Formula & Space group & Functional & Distance to the next valence band [eV] \\
\hline
C22H16N2O8 & P-1 & r2SCAN+rVV10 & 0.00 \\